Calculated properties

Within LDA, Heusler VFe₂Al is found to have a softest optical mode frequency at q = 0 (negative if unstable) of 240.3 cm⁻¹. NbN in I4₁md, #109 was studied in PBE, where its softest optical mode frequency at q = 0 (negative if unstable) equals 212.7 cm⁻¹. Within rev-vdW-DF2, MoSeTe in P6̄m2, #187 (biaxial ε_∥ = +2%, (0001) plane) is found to have a softest optical mode frequency at q = 0 (negative if unstable) of 24.60 cm⁻¹. Ge₅C₃ in P4̄3m, #215 was studied in GFN1-xTB (tight binding), where its softest optical mode frequency at q = 0 (negative if unstable) equals 112.8 cm⁻¹. Within EAM (force field), W₅Mo₃ in R32, #155 is found to have a softest optical mode frequency at q = 0 (negative if unstable) of 108.3 cm⁻¹. ZnHgS₂ in P3m1, #156 was studied in Stillinger-Weber (force field), where its softest optical mode frequency at q = 0 (negative if unstable) equals 74.52 cm⁻¹. Al₂TaSbO₈ in Cm, #8 was studied in PET-OMat-S (machine-learned potential), where its softest optical mode frequency at q = 0 (negative if unstable) equals 100.6 cm⁻¹. Within PBEsol, SnSi₃O₈ in C2/m, #12 (ε_biax = +2% in the (010) plane, all other strains zero) is found to have a softest optical mode frequency at q = 0 (negative if unstable) of 134.8 cm⁻¹, an average ε_∞ of 3.827 and a n_avg (long-wavelength limit, mean over directions) of 1.956. AgSbO2 in P4mm was studied in SevenNet-l3i5+D3(BJ) (machine-learned potential), where its softest optical mode frequency at q = 0 (negative if unstable) equals 81.98 cm⁻¹. Cu2InAlO4 in P2/m was studied in SevenNet-0 (machine-learned potential), where its softest optical mode frequency at q = 0 (negative if unstable) equals 21.87 cm⁻¹. Within LDA, Ga₂SiTe in P3m1, #156 is found to have a softest optical mode frequency at q = 0 (negative if unstable) of 42.63 cm⁻¹. In₃P₂Sb in Imm2, #44 was studied in MACE-MPA-0 (machine-learned potential), where its softest optical mode frequency at q = 0 (negative if unstable) equals 53.01 cm⁻¹. SnO2 in P42/nmc was studied in PET-OMat-S (machine-learned potential), where its softest optical mode frequency at q = 0 (negative if unstable) equals 49.11 cm⁻¹. Within PBE+D3(BJ), an isolated sheet of GaS is found to have a softest optical mode frequency at q = 0 (negative if unstable) of 70.89 cm⁻¹. Cd₄MgSe₅ in I4̄m2, #119 was studied in PBEsol, where its softest optical mode frequency at q = 0 (negative if unstable) equals 33.85 cm⁻¹. Within PBEsol, CdZn₂SeTe₂ in Cm, #8 is found to have a softest optical mode frequency at q = 0 (negative if unstable) of 42.07 cm⁻¹. Within LDA, body-centered tetragonal ZnO (under an applied pressure of 6 GPa) is found to have a softest optical mode frequency at q = 0 (negative if unstable) of -33.79 cm⁻¹. scheelite-type KTcO₄ in I4₁/a, #88 was studied in MACE-MPA-0 (machine-learned potential), where its softest optical mode frequency at q = 0 (negative if unstable) equals 78.32 cm⁻¹. Within LDA, VAl₂ in P6/mmm, #191 is found to have a softest optical mode frequency at q = 0 (negative if unstable) of -27.04 cm⁻¹. Within PBEsol, NbBGe₂ in P3m1, #156 is found to have a softest optical mode frequency at q = 0 (negative if unstable) of 131.6 cm⁻¹. PbSn₃O₈ in Cmmm, #65 was studied in PBEsol, where its softest optical mode frequency at q = 0 (negative if unstable) equals 81.92 cm⁻¹. CaF2-type NiSi₂ was studied in optB88-vdW, where its softest optical mode frequency at q = 0 (negative if unstable) equals 298.2 cm⁻¹. Within MACE-MPA-0 (machine-learned potential), CsNiP3O9 in R3 is found to have a softest optical mode frequency at q = 0 (negative if unstable) of 30.08 cm⁻¹. Within rev-vdW-DF2, 4H-Au is found to have a softest optical mode frequency at q = 0 (negative if unstable) of 32.57 cm⁻¹.